W(110) (clean surface), reaction Hf(NMe2)4 → Hf(NMe2)3* + NMe2* (Hf(NMe2)4 = tetrakis(dimethylamido)hafnium) at a full inhibitor layer of N,N-dimethylaniline (bound by PhNMe2 → C8H10N* + ½ H2; 2.0 per nm²), surface cell area 1.48 nm², p = 10 Pa
functional: transition-state theory on optB88-vdW//r²SCAN+rVV10
remark: not checked against measurements; from a constrained structure, not a true saddle; with estimated vibrations
decadic logarithm of the rate coefficient in s⁻¹ for reaction out of the adsorbed state at 250 °C: -20.7

amorphous Si3N4 with 4.3 NH2 and 4.3 NH per nm², reaction Ru(chd)(CO)3 → Ru(chd)(CO)2* + CO (Ru(chd)(CO)3 = tricarbonyl(1,3-cyclohexadiene)ruthenium) at a full inhibitor layer of acetylacetone (enol) (bound by Hacac + NH2* → C5H7O2* + NH3; 3.4 per nm²), less one molecule per cell,, 1.16 nm² cell, gas at 10 Pa
functional: transition-state theory on optB88-vdW//r²SCAN+rVV10
remark: not checked against measurements; a lower path may exist; from a constrained structure, not a true saddle; its edge-sharing tetrahedra may be unusually reactive; one patch of a glass that a learned potential made; the slab has a lower form; with estimated vibrations
decadic logarithm of the rate coefficient in s⁻¹ for reaction out of the adsorbed state at 250 °C: -8.5

amorphous Al2O3 surface with an OH density of 7.2 nm⁻², reaction MoOF4 → MoOF3* + F* at a full inhibitor layer of acetic acid (bound by AcOH + OH* → C2H3O2* + H2O; 5.4 per nm²), less one molecule per cell,, surface cell area 1.11 nm², p = 10 Pa
functional: transition-state theory on rev-vdW-DF2//r²SCAN+rVV10
remark: not checked against measurements; one patch of a glass that a learned potential made; the reference layer relaxed to a lower form; the slab has a lower form; with estimated vibrations
decadic logarithm of the rate coefficient in s⁻¹ for reaction out of the adsorbed state at 400 °C: 1.3

methylated amorphous SiO2 as a model for SiOCH, with 2.8 Si–CH3 nm⁻² and 1.4 OH nm⁻², reaction [C2H3O2]* + RuCp2 → C5H5* + [C2H3O2]Ru(C5H5) (RuCp2 = bis(cyclopentadienyl)ruthenium) at a full inhibitor layer of acetic acid (bound by AcOH + OH* → C2H3O2* + H2O; 0.7 per nm²), surface cell area 1.45 nm², p = 10 Pa
functional: transition-state theory on HSE06-D3(BJ)//r²SCAN+rVV10
remark: not checked against measurements; a higher saddle may lie on the way; from a constrained structure, not a true saddle; one patch of a glass that a learned potential made; the slab may have a lower form; with estimated vibrations
decadic logarithm of the rate coefficient in s⁻¹ for reaction out of the adsorbed state at 250 °C: -24.6

amorphous HfO2 surface with an OH density of 6.7 nm⁻², reaction [C6H6N]* + Hf(MeCp)2Me(OMe) → Me* + [C6H6N]Hf(MeCp)2(OMe) (Hf(MeCp)2Me(OMe) = methoxo(methyl)bis(methylcyclopentadienyl)hafnium) at a full inhibitor layer of aniline (bound by aniline + OH* → C6H6N* + H2O; 4.2 per nm²), less one molecule per cell,, surface cell area 1.19 nm², p = 10 Pa
functional: transition-state theory on ωB97M-V//r²SCAN+rVV10
remark: not checked against measurements; one patch of a glass that a learned potential made; with estimated vibrations
decadic logarithm of the rate coefficient in s⁻¹ for reaction out of the adsorbed state at 250 °C: -10.4

Cu(111) (clean surface), reaction [C6H4N3]* + HfCp(NMe2)3 → NMe2* + [C6H4N3]Hf(C5H5)(NMe2)2* (HfCp(NMe2)3 = (cyclopentadienyl)tris(dimethylamido)hafnium) at a full inhibitor layer of benzotriazole (bound by benzotriazole → C6H4N3* + ½ H2; 4.7 per nm²), less one molecule per cell,, surface cell area 1.48 nm², p = 10 Pa
functional: transition-state theory on rev-vdW-DF2//r²SCAN+rVV10
remark: not checked against measurements; a higher saddle may lie on the way; a surface atom is drawn up, over an unknown barrier; from a constrained structure, not a true saddle; with estimated vibrations
decadic logarithm of the rate coefficient in s⁻¹ for reaction out of the adsorbed state at 250 °C: -10.0

Ru(0001) (clean surface), reaction Ru(dmbd)(CO)3 → Ru(dmbd)(CO)3* (between the inhibitors; Ru(dmbd)(CO)3 = tricarbonyl(2,3-dimethylbutadiene)ruthenium) at a full inhibitor layer of aniline (bound by aniline → C6H6N* + ½ H2; 1.9 per nm²), surface cell area 1.57 nm², p = 10 Pa
functional: transition-state theory on optB88-vdW//r²SCAN+rVV10
remark: not checked against measurements; from a constrained structure, not a true saddle; the top may be a constrained point on the way into the layer; with estimated vibrations
decadic logarithm of the rate coefficient in s⁻¹ for reaction out of the adsorbed state at 250 °C: 7.6

bare Mo(110), reaction [C5H14NSi]* + InMe3 → Me* + [C5H14NSi]InMe2* (InMe3 = trimethylindium) at a full inhibitor layer of (dimethylamino)trimethylsilane (bound by SiMe3(NMe2) → SiC5H14N* + ½ H2; 2.0 per nm²), 1.54 nm² cell, gas at 10 Pa
functional: transition-state theory on optB88-vdW//r²SCAN+rVV10
remark: not checked against measurements; from a constrained structure, not a true saddle; with estimated vibrations
decadic logarithm of the rate coefficient in s⁻¹ for reaction out of the adsorbed state at 250 °C: 3.4